Simulation summary

rhombohedral ZnInGaO4 (indium gallium zinc oxide) (No. 160), strontium substitutional on gallium (SrGa), ordered structure, -1 charge state; r²SCAN; d(Sr–O) for the 3 closest O atoms: 2.28 Å; k_stretch(Sr–O) for the 3 nearest O atoms: 7.8 eV/Å²; Sr–O distance (4th nearest O atom): 2.30 Å; bond-stretching force constant k between Sr and its 4th closest O atom: 6.5 eV/Å²; Sr–O distance (5th nearest O atom): 2.38 Å; bond-stretching force constant k between Sr and its 5th closest O atom: 4.5 eV/Å²